SbGa4NAs4 [R3m, rhombohedral] / DFT-HSE06 / computed min. direct gap: 1.418 eV
Rb3CrTe4 [I-43m, cubic], biaxial ε∥ = -0.5%, (001) plane / DFT-r2SCAN / atomic volume: 41.5 Å³ per atom
LuYTl6 [P4/mmm, tetragonal], under +4.5% shear between [100] and [001] / DFT-PBEsol / density of states within about 0.2 eV of the Fermi energy: 0.437 states/eV per atom / energy relative to the unstrained structure: 4.815 meV/atom / shear stress τ: 1.306 GPa
Cs2AgAuTe2 [P-6m2] / DFT-r2SCAN / softest optical mode frequency at q = 0 (negative if unstable): 30.83 cm⁻¹
RuNi5 [Amm2, orthorhombic] / MACE-MPA-0 (machine-learned potential) / softest optical mode frequency at q = 0 (negative if unstable): 112.6 cm⁻¹
SnCl3Br [Pmn2_1, orthorhombic], under 0.5 GPa pressure / MACE-MPA-0+D3(BJ) (machine-learned potential) / atomic volume: 32.7 Å³ per atom
BaGd2Te3 [C2/m, monoclinic] / HISS / highest spin magnetic moment among all atomic sites: 7.239 μ_B
Sr2MgNbO6 [C2/m, monoclinic], biaxial ε∥ = -1.5%, (001) plane / DFT-r2SCAN / density of states within about 0.2 eV of the Fermi energy: 0.644 states/eV per atom / energy relative to the unstrained structure: 5.055 meV/atom / average of the two in-plane principal stresses (tension taken as positive): -3.921 GPa
Ba3SrPb2O6 [P-3m1, trigonal] / DFT-r2SCAN / atomic volume: 20.6 Å³ per atom
Sr2FeAsO6 [I4/m, tetragonal], spins antiparallel between neighbouring (101) planes / DFT-HSE06 / E_onset (α = 10 μm⁻¹): 4.089 eV / reflectance (589 nm): 15.78 % / RI at 589 nm: 2.318 / extinction coefficient at 589 nm: 0.000 / RI at 193 nm: 1.715 / extinction coefficient at 193 nm: 0.827
Mg2CdZnS4 [P3m1, trigonal] / MACE-MPA-0 (machine-learned potential) / atomic volume: 23.2 Å³ per atom
cubic perovskite rubidium calcium hydride, biaxial ε∥ = +1.6%, (001) plane / evGW@r2SCAN / computed min. direct gap: 7.403 eV